| crystal | space group | system | functional | surface formation energy [J/m2] |
|---|---|---|---|---|
| (100) Y2Se2Te surface | Immm, no. 71 | 8.4 Å thin film | r2SCAN+SOC | 0.81 |